Simulation summary

We ran PBEsol ΔSCF on r2SCAN geometries on Mg on Si's site next to Zr on Si's site in α-quartz SiO2 (P3221) (charge -2, atom: Mg with 4 O at 1.87 to 1.92 Å, part of the defect) (remark: such values missed their lab check, which had only other elements; the frozen core may make Mg's shifts 10 to 20% too large) and found that its Mg 2p binding energy minus that of magnesium substituting for silicon in charge state -2 is 0.14 eV. We ran r2SCAN+rVV10 on an N atom (in C8H25HfN4; bonded to H, 2 C and Hf) of reacted Hf(NMe2)4 (split into C6H18HfN3 (on O) and C2H7N (with H from the slab, with no bond to the surface)) on GaN(101̄0) slab with each top Ga terminated by a single OH and each top N by a single H (at a coverage of 1.01/nm²) (remark: other products may be lower) and found that its N–H bond length is 1.02 Å, its shortest N–C bond length is 1.47 Å, its largest bond length d(N–C) is 1.48 Å, its N–Hf bond length is 2.60 Å and its height along the surface normal, measured from the adsorbate-free slab's topmost heavy atom is 1.7 Å. We ran r2SCAN+rVV10 on the removal of one surface atom as ZrF(g) on ZrN(100), bare before modification, with each of 1.2 N per nm² replaced by 3 F (0.84 nm² slab cell) (remark: not checked against measurements; an upper bound) and found that its energy of removal at the most favourable site found, using surface ligands where any are needed is 8.39 eV. When the O atom (of those within 4 Å) whose 1s level changes most at an O vacancy holding one H (charge +1) in amorphous InGaZnO₄ quenched at 3 K/ps is calculated with HSE06 on r2SCAN geometries (remark: such values missed their lab check; a learned potential made the glass; some sites include a lasting rearrangement of the glass), the mean absolute value of C_Q(O-17) over the 3 sites bonded to 1 In, 1 Ga plus 1 Zn is 4.23 MHz. When vapor-phase SiCl₂ insertion into a bond of Ta(CH₃)₃Cl₂ producing Ta(SiCl₂CH₃)(CH₃)₂Cl₂ is calculated with ωB97X-D3(BJ), the interatomic distance of the former Ta–C bond in the product is 3.99 Å, the product Mayer bond order for the broken tantalum–carbon bond is 0.00, the newly formed Ta–Si bond distance in the product is 2.58 Å, the Mayer bond order of the new Ta-Si bond in the product is 0.88, the newly formed Si–C bond distance in the product is 1.85 Å and the Mayer bond order of the new Si-C bond in the product is 1.18. We ran r2SCAN+rVV10//rev-vdW-DF2 on the surface reaction Si₃H₈* + Cl* → SiH₃SiH₂SiH₂* + HCl* on an Si/Ti-terminated C54-TiSi₂(131) slab in the a < b < c axis setting (remark: the same calculation in rev-vdW-DF2 missed its lab check; close to its periodic image, so may depend on the cell's size; a reactant or product has no intact minimum) and found that its E_a relative to separately adsorbed reactants is 2.26 eV. When migration of the He interstitial in zincblende ZnS (F4̄3m) (path: the lowest for long-range travel, charge 0) is calculated with r2SCAN (remark: not checked against measurements), the minimum eigenvalue of ΔP_ij = P_ij(saddle) − ⟨P_ij(ground state)⟩, averaged over orientations, P being the elastic dipole tensor (positive for expansion) is -2.2 eV, the intermediate principal component of the activation elastic dipole, saddle point minus orientation-averaged ground state (positive if it expands the crystal) is 2.9 eV and the highest principal value of the activation elastic dipole tensor (saddle point minus orientation-averaged ground state, positive for expansion) is 2.9 eV. We ran r2SCAN on migration of the Cr interstitial in zincblende BN (path: the lowest for long-range travel, charge 0) (remark: a rival form or path lies close; a doubtful electronic state; not checked against measurements) and found that its E_m(ΔV/V_0 = -1.5%, hydrostatic strain) is 4.333 eV, its E_m(ΔV/V_0 = +1.5%, hydrostatic strain) is 4.138 eV, its diffusion barrier with -2% equibiaxial strain applied in the (001) plane (most favourable orientation) is 4.209 eV, its diffusion barrier with +2% equibiaxial strain applied in the (001) plane (most favourable orientation) is 3.658 eV, its diffusion barrier for the most favourable orientation under uniaxial [110] loading, strain -1% is 4.118 eV and its diffusion barrier for the most favourable orientation under uniaxial [110] loading, strain +1% is 4.111 eV. We ran LC-ωPBE-D3(BJ)/SMD//B3LYP-D4 on aqueous Hf-O scission with OH⁻ as the etching species (Hf(OH)F₂-OHf(OH)₃ cluster for HfO₂) (with 3 extra water molecules treated explicitly, 1 mol L⁻¹ etchant, via hydrolysis) (remark: this method missed its lab check; the change with temperature is unreliable; the metal has fewer neighbors than in many solids, so may react far more easily than its film; the metal may hold too few waters; ωB97M-V's barriers on metals are below measured ones; forms with a further bridge, which can be much lower, were left out) and found that its log₁₀(k_TST/s⁻¹) per bond (80 °C, [etchant] = 1 M) is 3.0. When the vacancy–H complex (V_{Si}–Hᵢ) in beta-Si₃N₄ (P6₃/m) (overall spin moment 0 μB when the defect charge is -1, 1 μB when it is -2, metastable arrangement when it is -2) is calculated with DD-r2SCAN + one-dimensional multiphonon theory with HSE06 coupling (remark: a lower electronic state was found; one charge is never the lowest (negative U); one vibration describes it poorly; near or past the s-wave limit, so it only shows fast capture; such values missed their lab check badly, and real capture can be far faster), the hole capture cross-section σ_p at 300 K via direct multiphonon emission, defect charge q = -2 before capture is 6.1e-14 cm². When a freestanding 0.7 nm (011̄1) film of Ta₂N (P3̄m1) ([21̄1̄0] transport at 300 K, 9 atomic layers, two Ta-terminated surfaces with an as-cut outer Ta–N interlayer distance of 0.18 Å) is calculated with PBEsol + non-self-consistent spin-orbit coupling on rescaled r2SCAN geometries (remark: not checked against measurements), the Sharvin conductance per width G_Sh/W at a Fermi-level offset of -0.2 eV is 3.82 G₀/nm, the Sharvin conductance per width G_Sh/W at a Fermi-level offset of -0.1 eV is 4.06 G₀/nm, the Sharvin conductance per width G_Sh/W at a Fermi-level offset of +0.1 eV is 3.69 G₀/nm and the Sharvin conductance per width G_Sh/W at a Fermi-level offset of +0.2 eV is 3.46 G₀/nm. When Ir on Al's site in Al7BN8 (Cm) (an ordered alloy, on the 4b site with 4 N neighbours at a mean 1.90 Å) is calculated with DD-RSH-CAM (remark: spin-orbit coupling matters here, and is left out; less sure for a partly filled d or f shell), the E(-4/-3) - E_VBM is 5.01 eV and the E_CBM - E(-4/-3) is 0.89 eV. We ran transition-state theory with Eckart tunneling on r2SCAN-D4//ωB97X-D3(BJ) on the gas-phase abstraction Ru(cymene)(chd) + OH → Ru(cyclo[CH2CHCHCHCHCH])(cymene) + H2O (chd: 1,3-cyclohexadiene, cymene: p-cymene) (remark: not checked against measurements; overstated, as the saddle lies below the reactants) and found that its log10 of the high-pressure-limit rate constant (cm³ molecule⁻¹ s⁻¹) at 100 °C is -9.4, its log10 of the high-pressure-limit rate constant (cm³ molecule⁻¹ s⁻¹) at 200 °C is -9.9, its log10 of the high-pressure-limit rate constant (cm³ molecule⁻¹ s⁻¹) at 300 °C is -10.4 and its log10 of the high-pressure-limit rate constant (cm³ molecule⁻¹ s⁻¹) at 400 °C is -10.7. We ran PBEsol ΔSCF on r2SCAN+rVV10 geometries on a surface F atom (bonded to Si, and to Al of the adsorbate; 0.1 Å above the adsorbate-free surface's top heavy atom) beside intact adsorbed AlMe3 on Si(100)-(2×1), with one F on each dimer atom (coverage 0.85 per nm²) (remark: its lab check passed, but had no case like this; at best metastable, as a reacted form is lower) and found that its F 1s BE (vs. E_vac of the adsorbate-free surface, one-point calibration to experiment) is 692.42 eV. When In on Hf's site next to Si on Hf's site in monoclinic HfO2 (P21/c) (charge 0, spin 1/2, about C1 symmetry, nucleus: In with 6 O at 2.09 to 2.32 Å, part of the defect, 2.95 Å from the atom with the most spin) is calculated with DD-PBE0 on HSE06 geometries (remark: a lower, rearranged state exists; the isotropic part lacks core polarization), the ¹¹⁵In isotropic hyperfine constant is -11.8 MHz and the axial component of the ¹¹⁵In hyperfine tensor, (A∥ − a_iso)/2 is 1.08 MHz. We ran r2SCAN on the 3C polytype of SiC (F-43m) in which zinc substitutes for 1.56% of the carbon atoms (7.6×10²⁰ dopants per cm³) (regularly spaced neutral dopants, constrained to the pristine r2SCAN cell, no SO coupling) (remark: not checked against measurements; one dopant per cell can't show mixed charge states) and found that its ratio of free-carrier concentration in the host bands to dopant concentration is 0.00.